Simulation summary

indium telluride (In$_{2}$Te$_{3}$) (Immm, #71), neutral vacancy on the Te sublattice (site 1 of 4), cell size N$_{atoms}$ = 30 | DFT (r2SCAN) | electronic density of states near the Fermi level (within about 0.4 eV) 0.440 states/eV per atom
cobalt nickel silicide (Co$_{2}$NiSi$_{6}$) (P$\bar{3}$m1, #164), In dopant on a Si site (next to 1 Co and 3 Ni), dopant: In, 16.7% | DFT (PBEsol) | electronic density of states near the Fermi level (within about 0.4 eV) 0.324 states/eV per atom
Ni-Al compound Ni$_{3}$Al$_{5}$ (P4/mmm, #123), neutral interstitial H, cell size N$_{atoms}$ = 32 | optB88-vdW | electronic density of states near the Fermi level (within about 0.4 eV) 0.333 states/eV per atom
AlMn$_{2}$B$_{2}$ MAB phase, Pb dopant on an Al site, dopant: Pb, 20% | DFT (PBE) | electronic density of states near the Fermi level (within about 0.4 eV) 0.621 states/eV per atom | near-E$_{F}$ spin polarization 12.12 % | total spin magnetic moment of the cell 4.25 μ_B | maximum site-projected spin moment 0.498 μ_B
Al$_{2}$Hf$_{4}$CN (P$\bar{3}$m1, #164), neutral interstitial B, cell size N$_{atoms}$ = 32 | DFT (PBE) | electronic density of states near the Fermi level (within about 0.4 eV) 0.352 states/eV per atom
B2 NiAl (Pm-3m) | DFT (PBEsol) | electronic density of states near the Fermi level (within about 0.4 eV) 0.417 states/eV per atom
bcc Fe, neutral Fe vacancy, cell size N$_{atoms}$ = 32 | DFT (PBEsol) | electronic density of states near the Fermi level (within about 0.4 eV) 1.020 states/eV per atom | near-E$_{F}$ spin polarization 27.39 % | total spin magnetic moment of the cell 65.35 μ_B | maximum site-projected spin moment 2.231 μ_B
Re-Al compound Re$_{2}$Al (I4/mmm, #139) | DFT (PBE) | electronic density of states near the Fermi level (within about 0.4 eV) 0.430 states/eV per atom
zirconium niobium fluoride (ZrNbF$_{6}$) (Fm$\bar{3}$m, #225) | DFT (r2SCAN) (remark: doubtful) | electronic density of states near the Fermi level (within about 0.4 eV) 0.845 states/eV per atom
ordered HgS$_{0.5}$Te$_{0.5}$ (R3m, #160) | DFT (LDA) | electronic density of states near the Fermi level (within about 0.4 eV) 0.092 states/eV per atom
Ga3N2P (P63mc) | DFT (PBE) | electronic density of states near the Fermi level (within about 0.4 eV) 0.066 states/eV per atom
Hf2CN (P4/mmm), S substituting for N, 25% S | AM05 | electronic density of states near the Fermi level (within about 0.4 eV) 0.246 states/eV per atom
iridium cobalt nickel silicide (IrCoNiSi$_{6}$) (Imm2, #44) | revPBE | electronic density of states near the Fermi level (within about 0.4 eV) 0.255 states/eV per atom
chromium vanadium sulfide (CrVS$_{4}$) (P$\bar{6}$m2, #187), neutral vacancy on the S sublattice (next to 3 V), cell size N$_{atoms}$ = 24 | DFT (LDA) | electronic density of states near the Fermi level (within about 0.4 eV) 0.279 states/eV per atom | maximum site-projected spin moment 0.003 μ_B
Al (Fm-3m), neutral C interstitial, 36-atom cell | DFT (PBEsol) | electronic density of states near the Fermi level (within about 0.4 eV) 0.411 states/eV per atom
ordered Sn$_{0.1}$Ge$_{0.9}$ (R3m, #160) | GFN1-xTB (tight binding) | electronic density of states near the Fermi level (within about 0.4 eV) 0.092 states/eV per atom